Calculated properties

At the PBE+D3(BJ) level, SbAl<sub>2</sub>P<sub>3</sub> in #156 (remark: doubtful: it includes the strain energy of another functional's geometry) shows an E<sub>f</sub> of -0.16 eV atom⁻¹.
According to PBE+D3, PbHgSe<sub>2</sub> in #160 has a c<sub>13</sub> of 15.57 GPa, a c<sub>33</sub> of 27.77 GPa, a c<sub>44</sub> of 0.92 GPa and a polycrystalline Poisson's ratio ν (Hill average) of 0.421.
According to B3PW91, SiSn in P63mc (-1% uniaxial strain along [1-100]) has a computed E<sub>g</sub> (direct) of 1.221 eV.
According to DFT-PBEsol, Sr<sub>2</sub>RuFeO<sub>6</sub> in #123 has a total magnetic moment per atom of 0.44 μB/atom.